Computed values

clean Cu(111), surface Cu atom (bonded to 9 Cu, and to Br of the adsorbate; level with the adsorbate-free surface's top heavy atom; one of 9 alike) beside reacted SbBr3 (split into Sb (on Cu) and 3 × Br (on Cu)), adsorbed at an areal density of 1.14/nm² by r2SCAN on r2SCAN+rVV10 geometries (remark: other products may be lower) → Bader charge of Cu (ground state) 0.11 e, Bader charge of Cu (with the core hole, counting its charge) 0.62 e, range of the initial-state Cu 2p3/2 shifts over the like atoms (highest less lowest) 0.09 eV